Calculated properties

crystal; symmetry; theory; remark; E_mix (ref. VWB2 and VWC2, both Amm2) [meV per atom]
V2W2BC3; Cm; DFT (PBEsol); doubtful: the cell and its end members may not have kept one structure; 326.7
VWBC; Pm; DFT (PBEsol); doubtful: the cell and its end members may not have kept one structure; 227.9